{"formula": "SbSe2", "sg": "R-3m", "xc": "r2SCAN+D3(BJ)", "mean density of states in a window of roughly ±0.2 eV centred on E_F [states/eV per atom]": 0.618}
{"formula": "Mn4NiGa5", "sg": "P4/mmm", "xc": "LDA", "mean density of states in a window of roughly ±0.2 eV centred on E_F [states/eV per atom]": 0.521, "spin polarization around the Fermi energy [%]": -24.33, "highest spin magnetic moment among all atomic sites [μ_B]": 2.436}
{"formula": "Cu2IrMo4Rh", "sg": "P4/mmm", "case": "biaxial ε_∥ = -4.5%, (001) plane", "xc": "r2SCAN", "mean density of states in a window of roughly ±0.2 eV centred on E_F [states/eV per atom]": 0.857, "energy difference ΔE with respect to the unstrained lattice [meV per atom]": 82.40, "half-trace of the in-plane stress tensor (compression negative) [GPa]": -23.26}
{"formula": "GeMn4SiV2", "sg": "P4/mmm", "xc": "HSE06", "mean density of states in a window of roughly ±0.2 eV centred on E_F [states/eV per atom]": 0.583, "Voigt–Reuss–Hill shear modulus [GPa]": 125.7, "Young's modulus (Voigt–Reuss–Hill average) [GPa]": 325.2, "C11 [GPa]": 434.9, "C12 [GPa]": 165.0, "C13 [GPa]": 175.8}
{"formula": "Ca2O4Re", "sg": "I4/mmm", "xc": "r2SCAN+SOC", "mean density of states in a window of roughly ±0.2 eV centred on E_F [states/eV per atom]": 0.265}
{"formula": "ditungsten trinitride", "sg": "P63/mmc", "case": "under uniaxial strain of +1.2% in the [0001] direction", "xc": "rVV10", "mean density of states in a window of roughly ±0.2 eV centred on E_F [states/eV per atom]": 0.406, "energy difference ΔE with respect to the unstrained lattice [meV per atom]": 0.538, "stress along the uniaxial loading direction (positive for tension) [GPa]": 1.105}
{"formula": "Au8In", "sg": "I4/mmm", "case": "under uniaxial strain of -2.25% in the [110] direction", "xc": "r2SCAN", "mean density of states in a window of roughly ±0.2 eV centred on E_F [states/eV per atom]": 0.300, "energy difference ΔE with respect to the unstrained lattice [meV per atom]": 0.736, "stress along the uniaxial loading direction (positive for tension) [GPa]": -0.553}
{"formula": "AsInPSb", "sg": "R3m", "case": "under an applied pressure of 4 GPa", "xc": "rev-vdW-DF2", "mean density of states in a window of roughly ±0.2 eV centred on E_F [states/eV per atom]": 0.274, "Fermi-surface average of v_F [10⁵ m/s]": 5.412}